Na2SiO3 [Cmc2_1, no. 36] was studied in HSE, where its calculated Eg equals 5.75 eV.